## AgKCO₃ (Pcca), neutral V(C), periodic cell with 24 atoms
EV93 results
theoretical ε(lowest unoccupied) − ε(highest occupied): 0.000 eV

## SiSSe (C2/m), As(S), 25% As doping
r2SCAN+D3(BJ)+SOC results
theoretical ε(lowest unoccupied) − ε(highest occupied): 0.968 eV

## Ga₃In₄P₃Sb₄ (P1), Mg(In) (site 2 of 4), 1 out of 8
vdW-DF2 results
theoretical ε(lowest unoccupied) − ε(highest occupied): 0.000 eV

## V₃SrO₇ (Pmmn), Nb(V) (9-fold site), 1 out of 12
DFT (PBEsol) results
theoretical ε(lowest unoccupied) − ε(highest occupied): 0.305 eV

## half-Heusler PtTiGe, Zr(Pt), 1 out of 8
r2SCAN meta-GGA results
theoretical ε(lowest unoccupied) − ε(highest occupied): 0.000 eV

## AgCoF4 (Cmmm), Ir substituting for Co, 1 in 4
DFT (PBEsol) results
remark: not the ground state
theoretical ε(lowest unoccupied) − ε(highest occupied): 0.000 eV

## InHg₂AgS₄ (Cm), Cu(Hg) (site 1 of 2), 1 out of 8
HSE06 hybrid DFT results
remark: doubtful: a missing or small moment may come from starting with too little spin, or none
theoretical ε(lowest unoccupied) − ε(highest occupied): 0.000 eV

## ordered Sn₀.₀₆₂₅Ge₀.₀₆₂₅Si₀.₈₇₅ (P1), neutral V(Si) (site 11 of 14), periodic cell with 48 atoms
GFN1-xTB (tight binding) results
theoretical ε(lowest unoccupied) − ε(highest occupied): 0.000 eV

## CaMgP (I4/mmm), neutral Ca vacancy, 30-atom cell
DFT (PBEsol) results
theoretical ε(lowest unoccupied) − ε(highest occupied): 0.000 eV

## β-WSi₂, Ru(Si), 2.78% Ru doping
OFR2 results
theoretical ε(lowest unoccupied) − ε(highest occupied): 0.000 eV

## Ga₆PAs₅ (P31m), neutral V(As) (site 1 of 2), periodic cell with 36 atoms
DFT (PBEsol) results
theoretical ε(lowest unoccupied) − ε(highest occupied): 0.000 eV

## Sr₂GeSe₄ (Ama2), Bi(Se) (3-fold site), 1 out of 16
vdW-DF2 results
theoretical ε(lowest unoccupied) − ε(highest occupied): 0.178 eV

## V₂CaO₅ (Pmmn), In(V), 1 out of 8
HSE03 results
remark: not the ground state
theoretical ε(lowest unoccupied) − ε(highest occupied): 1.566 eV
total spin moment ms of the cell: 6 μB
maximum site-projected spin moment: 1.008 μB

## AgNCO (Cmcm), Fe(Ag), 1 out of 8
DD-RSH-CAM results
theoretical ε(lowest unoccupied) − ε(highest occupied): 1.189 eV
total spin moment ms of the cell: 3 μB
maximum site-projected spin moment: 3.233 μB

## ordered V₂Hf₀.₅Ti₀.₅O₅ (Amm2), neutral Vac(O) (next to 2 Ti and 2 V), periodic cell with 48 atoms
TASK results
theoretical ε(lowest unoccupied) − ε(highest occupied): 0.051 eV

## ZrPbSc₂O₆ (R3), neutral V(Sc) (site 2 of 2), periodic cell with 70 atoms
DD-RSH-CAM results
theoretical ε(lowest unoccupied) − ε(highest occupied): 2.253 eV
total spin moment ms of the cell: 1 μB
maximum site-projected spin moment: 0.254 μB

## MnCu₂GeS₄ (I4̄2m), Hg(Cu), 1 out of 8
optPBE-vdW results
theoretical ε(lowest unoccupied) − ε(highest occupied): 0.000 eV

## AlSc₅N₆ (P3̄m1)
DFT-LDA results
theoretical ε(lowest unoccupied) − ε(highest occupied): 0.000 eV

## In6AlAs4Sb3 (Cm), Pb substituting for In (site 3 of 6), 1 in 18
r2SCAN+rVV10 results
theoretical ε(lowest unoccupied) − ε(highest occupied): 0.000 eV

## GaBAs₂ (P3m1), N(As) (site 3 of 6), 1 out of 24
DFT-LDA results
theoretical ε(lowest unoccupied) − ε(highest occupied): 0.017 eV

## InRhZrMg (F4̄3m), neutral Mg(Zr), periodic cell with 32 atoms
HSE06 hybrid DFT results
theoretical ε(lowest unoccupied) − ε(highest occupied): 0.000 eV
maximum site-projected spin moment: 0.121 μB

## Cd₃Mg₃S₄Te₂ (Cm), In(Mg) (site 1 of 3), 1 out of 9
DFT (PBEsol) results
theoretical ε(lowest unoccupied) − ε(highest occupied): 0.000 eV

## Zn₂Ca₂As₃ (P1̄), In(Zn) (site 1 of 2), 1 out of 8
r2SCAN meta-GGA results
theoretical ε(lowest unoccupied) − ε(highest occupied): 0.000 eV

## AlGa₂In₃Sb₆ (P2), Mg(Ga), 1 out of 4
r2SCAN+SOC results
theoretical ε(lowest unoccupied) − ε(highest occupied): 0.000 eV

## Sn₂Ti₂ZrSe₁₀, neutral V(Ti) in a sheet, periodic cell with 30 atoms
BEEF-vdW results
theoretical ε(lowest unoccupied) − ε(highest occupied): 0.000 eV

## ZrSe₂ (P6₃/mmc), neutral V(Zr) (site 2 of 2), periodic cell with 36 atoms
HSE06+D3(BJ) results
theoretical ε(lowest unoccupied) − ε(highest occupied): 0.044 eV

## Cd₂RuC₆N₆ (P3̄1m), Se(N), 1 out of 18
evGW@r2SCAN results
theoretical ε(lowest unoccupied) − ε(highest occupied): 2.467 eV

## C (P6/mmm), B(C), 1 out of 36
r2SCAN meta-GGA results
theoretical ε(lowest unoccupied) − ε(highest occupied): 0.000 eV

## Sr2CuF6 (Cmce)
DD-r2SCANH results
theoretical ε(lowest unoccupied) − ε(highest occupied): 10.35 eV
maximum site-projected spin moment: 0.882 μB

## ZnO₂ (Pa3̄), In(Zn), 1 out of 16
rev-vdW-DF2 results
theoretical ε(lowest unoccupied) − ε(highest occupied): 0.642 eV

## Hg₆CdTe₇ (R3m)
HSE06 hybrid DFT results
theoretical ε(lowest unoccupied) − ε(highest occupied): 0.130 eV

## NiAl2O4 (Imma), neutral Al vacancy (4-fold site), 28-atom cell
WC results
theoretical ε(lowest unoccupied) − ε(highest occupied): 0.000 eV